crystal  space group  functional  effective mass of electrons [m0]
monoclinic C26H20N2  C2  r2SCAN+rVV10  5.90
monoclinic Li4PbFeO6  C2  r2SCAN+U  3.40
rhombohedral MnPt3O8  R-3m  r2SCAN+rVV10  2.70
orthorhombic Y3AmV4O16  C222  r²SCAN  42.00
monoclinic Sr2Ca(BO3)2  C2/m  r²SCAN  0.62
Ra2TeSe  R-3m  r2SCAN+rVV10  0.42
rhombohedral ordered Na0.75Li0.25AgCl2  R-3m  r²SCAN  0.39
trigonal K2Ga2As2O7  P-3m1  r²SCAN  1.70
NaScPuCl6  P-31c  r2SCAN+rVV10  8.20
monoclinic MgSb2S4  C2/m  r2SCAN+rVV10  0.37
orthorhombic Er2Cu2O5  Pna21  r²SCAN  9.60
monoclinic C12H21NO2  Cc  r2SCAN+rVV10  3.00
tetragonal Cs3Sn2Br5Cl2  I4/mmm  r2SCAN+rVV10  0.25
rhombohedral Li3Cr3SiO8  R-3m  r2SCAN+U  2.50
monoclinic ZnNiGaO4  C2/c  r2SCAN+U  1.10
orthorhombic CH4CsN3  Pnma  r2SCAN+rVV10  1.30
monoclinic RbCuHfSe3  P21/m  r2SCAN+rVV10  0.66
triclinic C10H13NO5Rh  P-1  r2SCAN+rVV10  7.00
cubic K4H3F  Pm-3m  r²SCAN  0.54
rhombohedral AcGa3(BO3)4  R32  r²SCAN  0.56
monoclinic Na2Ca3NpS6  C2/m  r²SCAN  6.10
monoclinic PbVO2(PO4)  P21/c  r²SCAN  32.00
CdV2O(PO4)2  Pnma  r2SCAN+U  6.30
orthorhombic AgSbS  Pnma  r2SCAN+rVV10  0.44
orthorhombic Sr2PbSe3  Immm  r2SCAN+rVV10  0.23
triclinic Bi6Ti3MoO18  P1  r²SCAN  2.70
rhombohedral Li4DyEr3S8  R-3m  r²SCAN  0.50
hydroxylborite (Mg3(BO3)(OH)3)  -  r²SCAN  0.83
tetragonal Ca4Sb2S  I-42d  r2SCAN+rVV10  0.97
alpha-BP3N6  -  r²SCAN  2.90
TlMnInI4  P21/m  r2SCAN+U+rVV10  0.58
rhombohedral RaRuF6  R-3m  r²SCAN  22.00